Simulation summary

r²SCAN+rVV10 predicts that the etch step (*Ge)GeF3 + H2O(g) → *GeH + GeF3(OH)(g) (H2O breaking the last Ge-Ge back bond) on Ge(111), with one H on each top Ge atom (1.25 nm² cell) has a Ge-O distance at the transition state (a bond that the reaction forms) of 1.87 Å, a Ge-H distance at the transition state (a bond that the reaction forms) of 1.81 Å, a scissile O–H bond length in the transition structure of 1.30 Å, a TS bond distance of the Ge–Ge bond cleaved in the reaction of 2.86 Å and a TS imag. freq. (lower limit) of 1216 cm^-1.